Os₄ZnAl₆Si (space group No. 1) was studied in r2SCAN, where its shear modulus equals 124 GPa and its E equals 310 GPa.
MnCoNiGa (space group P42/mmc) was studied in r2SCAN, where its bulk elastic modulus equals 180 GPa.